DFT results

DFT-HSE06 run on SnGa2Ir2 (No. 164) (remark: without LO-TO splitting) finished: ω_max(Γ) = 230 cm^-1
WC run on FeGa4Al (I4/mcm) finished: DOS near E_F (about ±0.4 eV) = 0.600 states/eV per atom, spin polarisation of the electronic states near the Fermi level = -14.97 %, largest atomic spin magnetic moment = 0.457 μ_B
DFT (LDA) run on ZnPtVLi (No. 216), with the lattice vectors of LiNbPtZn finished: bulk elastic modulus = 111 GPa
DFT-r2SCAN run on TlRhNbLi (No. 216) finished: c44 = 74.78 GPa, ν_VRH = 0.335, longitudinal wave velocity of the polycrystalline aggregate = 4.571 km s⁻¹, transverse acoustic velocity v_T in polycrystalline form = 2.279 km s⁻¹, Θ_D (elastic) = 301.3 K